DFT results

formula	symmetry	theory	electron mass within layers [m_e]	electron density of states mass [m_e]	effective density of conduction states at 300 K [per cm³]	distance to the next conduction band [eV]	hole mass [m_e]	hole mass within layers [m_e]	experiment
Ga₂Te₃	C2/m, No. 12	r²SCAN+rVV10	0.16	0.54	9.9e+18	0.22	0.45	0.30	Ga2Te3 (α, cubic, F-43m): hole mass 0.23 m_e
C₈H₆CdCl₂N₄	Cmcm, No. 63	r²SCAN+rVV10	3.3	5.5	3.2e+20	0.46	4.2	3.3	-